Computed values

Q: What does revPBE+D3 give for the point defect As(S) in In2Ga2SSe3 [P3m1, #156] (1/4 substitution) (remark: doubtful)?
A: The net spin moment of the cell is 0.334 μB and the largest spin moment on one atom is 0.031 μB.

Task: estimate the DFT (PBE) result for the point defect Va(S) (q = 0) (next to 2 Sn and 1 Ti) in HfTiSn2S8 [C2/m, #12] (supercell size: 24 atoms) (remark: doubtful).
Answer: net spin moment of the cell 0.346 μB and largest spin moment on one atom 0.101 μB

Q: What does PBE+D4 give for the point defect P(i) (q = 0) in CuPt-ordered In2PAs (supercell size: 28 atoms)?
A: The net spin moment of the cell is 0.929 μB and the largest spin moment on one atom is 0.340 μB.

Task: estimate the DFT (PBE) result for the point defect Sn(As) (site 2 of 2) in Ga2PAs [R3m, #160] (1/8 substitution) (remark: doubtful: the moment doesn't fit the electron count, so bands are partly filled on this k-mesh).
Answer: net spin moment of the cell 0.555 μB and largest spin moment on one atom 0.082 μB